Simulation summary

EV93 predicts that a (100)-oriented tetragonal W₂CoPt surface [I4/mmm] (9.4-Å-thick slab) has a work function of 4.0 eV.
HSE06 gives S substituting for O in orthorhombic Rb₂PdN₂O₄Cl₂ [Cmce] (substituted fraction x = 1/16) a lattice constant a of 15.19 Å, a lattice constant b of 8.110 Å, a lattice constant c of 8.069 Å, a mean distance from the doped site to its nearest neighbour of 1.648 Å and a change in volume per atom of 3.280 %.
r²SCANh predicts that Sc substituting for Hf (site 2 of 2) in monoclinic Sr₃CaHf₄O₁₂ [Pm] (substituted fraction x = 1/8) has a calculated widest gap near the Fermi level of 5.336 eV, a calculated gap between filled and empty levels of 0.000 eV, a net spin moment of the cell of 1 μB and a largest spin moment on one atom of 0.158 μB.
MS1 gives a neutral In-on-Te antisite (site 3 of 5) in a sheet of InSb5Se4Te5 (30-atom cell) (remark: doubtful) a work function of 4.2 eV.
PBEsol predicts that neutral O in an interstitial position in rhombohedral PtPd₃Al₃Ge [R3] (supercell size: 32 atoms, reference: pure elements) has a formation energy of -0.9 eV.
HSE06 gives Cl substituting for O (site 8 of 9) in monoclinic Al₂O₃ [Pm] (substituted fraction x = 1/18) a calculated widest gap near the Fermi level of 3.926 eV, a calculated gap between filled and empty levels of 1.521 eV, a net spin moment of the cell of 1 μB and a largest spin moment on one atom of 0.112 μB. Measurements on undoped Al2O3 (α, R-3c) find a band gap of 8.8 eV (300 K).
r2SCAN predicts that monoclinic LaYFe₂CGe₂ [Cm] has a volume of 17 Å³ per atom.
PBEsol+SOC predicts that neutral H in an interstitial position in stillwellite-type SrBPO₅ (periodic cell with 24 atoms) has a net spin moment of the cell of 1 μB and a largest orbital moment on one atom, in size of 0.000 μB.